Simulation summary

At the r2SCAN level, Hf3Ti (space group Pmm2) shows a plasma frequency of 3.86 eV, a rms Fermi velocity of 4.23 ×10⁵ m/s, a resistivity times mean free path of 14.4 ×10⁻¹⁶ Ω m², a lowest plasma frequency of 3.82 eV, a highest plasma frequency of 3.91 eV and a resistivity times mean free path along best axis of 13.4 ×10⁻¹⁶ Ω m². At the r2SCAN level, ScZr₂Zn₉ intermetallic (space group R3̄m) shows a plasma frequency of 3.88 eV, a rms Fermi velocity of 4.70 ×10⁵ m/s, a resistivity times mean free path of 16.6 ×10⁻¹⁶ Ω m², a lowest plasma frequency of 3.83 eV, a highest plasma frequency of 3.90 eV and a resistivity times mean free path along best axis of 16.2 ×10⁻¹⁶ Ω m². At the r2SCAN level, SrIr₂Al₂ intermetallic (space group P4/nmm) shows a plasma frequency of 3.84 eV, a rms Fermi velocity of 5.57 ×10⁵ m/s, a resistivity times mean free path of 19.8 ×10⁻¹⁶ Ω m², a lowest plasma frequency of 2.48 eV, a highest plasma frequency of 4.36 eV and a resistivity times mean free path along best axis of 15.5 ×10⁻¹⁶ Ω m². According to r2SCAN, Sc₄Mg₃Ag intermetallic (space group P4/mmm) has a plasma frequency of 3.61 eV, a rms Fermi velocity of 4.01 ×10⁵ m/s, a resistivity times mean free path of 16.3 ×10⁻¹⁶ Ω m², a lowest plasma frequency of 3.40 eV, a highest plasma frequency of 3.71 eV and a resistivity times mean free path along best axis of 15.2 ×10⁻¹⁶ Ω m².